Calculations on LaY2O4 (Cmcm) with GGA-PBEsol yield a bulk modulus of 152 GPa.
With r²SCAN+D3(BJ), we obtain for Hf3TiO8 (Pm-3m) a bulk modulus of 279 GPa.